Calculated properties

Crystal, Space group, Theory, Volume [Å³/atom]
Sr4In5La, P4/mmm, GGA-PBEsol, 31.5